DFT results

| compound | system | functional | newly formed Ru–Si bond distance in product 1 [Å] | first-product Mayer bond order for the newly created Ru–Si bond | partial atomic charge (Hirshfeld) on Ru in product 1 [e] |
|---|---|---|---|---|---|
| gas-phase silylation Ru(C2H5)Cp(CO)2 + SiH4 → Ru(C2H5)(SiH3)(CO)2 + CpH | - | ωB97X-V | 2.32 | 1.02 | 0.24 |
| the gas-phase silylation Ru(acac)2(CO)2 + Si2H6 → Ru(SiH3)(acac)(CO)2 + SiH3OC(CH3)(CHC(CH3)(O)) | acac: acetylacetonate | ωB97X-D3(BJ) | 2.30 | 1.08 | 0.31 |